Ir_3/Si(100)-(2×1) with each dimer capped by one NH2 and one H, all NH2 groups lying along one side of the row, lowest-energy isomer located, incl. any surface reaction by rev-vdW-DF2 (remark: the same calculation in r2SCAN+rVV10 missed its lab check; may include a change of the surface itself; an atom lies within the surface; it reacts with the surface, and a lower structure may well be missing) -> excess energy per atom relative to the bulk metal 0.99 eV, cluster binding energy per atom with respect to atoms in vacuum (> 0 if bound) 6.72 eV
cluster of 5 Fe atoms on the bare monoclinic HfO2(-111) surface, most favorable adsorption geometry found, cluster unreacted with the surface by rev-vdW-DF2 (remark: the same calculation in r2SCAN+rVV10 missed its lab check) -> excess energy per atom relative to the bulk metal 1.72 eV, cluster binding energy per atom with respect to atoms in vacuum (> 0 if bound) 3.31 eV, splitting energy into 3-atom + 2-atom adsorbed clusters 2.52 eV